Compound & Symmetry & Case & Functional & Remark & Total magnetic moment per atom [μB per atom] \\
\hline
monoclinic FeMnO$_{3}$ & P2$_{1}$/m, monoclinic & - & r²SCAN & - & 1.4 \\
rhombohedral CrAs$_{2}$Se$_{6}$ & R3, rhombohedral & (0001) plane strained biaxially by +0.8% & rev-vdW-DF2 & - & 0.2 \\
monoclinic BiCrCl$_{6}$ & C2, monoclinic & spin spiral, turn angle 120° & DFT-LDA & - & 0.0 \\
tetragonal Fe$_{3}$B & I-42m, tetragonal & (100) plane strained biaxially by -1.2% & HISS & - & 2.0 \\
tetragonal La$_{2}$MnZnAs$_{2}$S$_{2}$ & P-4m2, tetragonal & (100) plane strained biaxially by +0.5% & MVS & - & 0.0 \\
orthorhombic Sc$_{2}$Fe$_{2}$Al & Immm, orthorhombic & - & HSE & - & 0.7 \\
orthorhombic Co$_{2}$Pd$_{2}$Cu$_{3}$ & Imm2, orthorhombic & [100] axis strained uniaxially by -1% & HSEsol & - & 0.7 \\
AlB2-type PuB$_{2}$ & - & - & r²SCAN & not the ground state & 1.5 \\
Ag2MnSeO6 & R3 & on the lattice of Ag2MnTeO6 & r²SCAN & - & 0.3 \\
orthorhombic Co$_{2}$Ge & Pnma, orthorhombic & [010] axis strained uniaxially by +1.6% & SOGGA & - & 0.3 \\
tetragonal MnFeNi$_{4}$Ga$_{2}$ & P4/mmm, tetragonal & [001] axis strained uniaxially by +1% & HSE & doubtful: it relaxed to a cell whose proportions differ from the given one's by over 8% & 1.2 \\
triclinic CoMn$_{2}$NbO$_{6}$ & P1, triclinic & - & r²SCAN & - & 0.2 \\
tetragonal CoPt$_{4}$ & I4/mmm, tetragonal & (001) plane strained biaxially by +0.8% & GGA-PBEsol & - & 0.6 \\